Calculated properties

Task: estimate the DFT-r2SCAN result for tetragonal ZrNiGa5 (space group P4/mmm).
Answer: perceptual lightness L* 78, redness (a*) 3, color parameter b* 0.00 and metric chroma C*ab 3

Q: What does DFT-r2SCAN give for cubic YTi2Al20 (space group Fd-3m)?
A: The perceptual lightness L* is 87, the redness (a*) is 0.00, the color parameter b* is 3 and the metric chroma C*ab is 3.

Q: What does DFT-r2SCAN give for Ca2Pd4GeAs3 (space group P-4m2)?
A: The perceptual lightness L* is 80, the redness (a*) is -1, the color parameter b* is 28 and the metric chroma C*ab is 28.

Q: What does DFT-r2SCAN give for YNi4As (space group Cmmm)?
A: The perceptual lightness L* is 79, the redness (a*) is 1, the color parameter b* is 8 and the metric chroma C*ab is 8.

Q: What does DFT-r2SCAN give for tetragonal BaPdCuGe2 (space group I-4m2)?
A: The perceptual lightness L* is 78, the redness (a*) is 0.00, the color parameter b* is 5 and the metric chroma C*ab is 5.

Task: estimate the r²SCAN+rVV10 result for monoclinic Y6Bi2Sb3Te (space group C2/m).
Answer: perceptual lightness L* 69, redness (a*) -1, color parameter b* 1 and metric chroma C*ab 1

Q: What does DFT-r2SCAN give for tetragonal YPtZnAl2 (space group I4mm)?
A: The perceptual lightness L* is 79, the redness (a*) is 2, the color parameter b* is 2 and the metric chroma C*ab is 3.

Q: What does DFT-r2SCAN give for tetragonal La4Mg3Zn (space group P4/mmm)?
A: The perceptual lightness L* is 82, the redness (a*) is 1, the color parameter b* is 0.00 and the metric chroma C*ab is 1.